Computed values

Calculations on a free-standing (010) film of 6 cation layers cut from polar orthorhombic (Pca21) HfO2 (polar axis c, with 2 × (O replaced by 2 F) on each face per 26 Å² cell) with r²SCAN+rVV10 (remark: not checked against measurements) yield an effective coordination number in cation layer 1 (counted from the surface, mean of both faces) of 6.7, an effective coordination number in cation layer 2 (counted from the surface, mean of both faces) of 6.5 and an effective coordination number in cation layer 3 (counted from the surface, mean of both faces) of 6.7.